Computed values

compound	space group	system	theory	remark	result
Ba₂ZrSnO₆	#123	-0.5% uniaxial strain along [100]	r²SCAN	doubtful	hole mass (harmonic mean over directions) 1.413 m_e
InAl₃O₆	#146	-	PBEsol	-	hole mass (harmonic mean over directions) 2.058 m_e; shear modulus (Hill average) 116.6 GPa; Young's modulus (Hill average) 296.1 GPa; elastic constant C11 407.7 GPa; elastic constant C12 160.4 GPa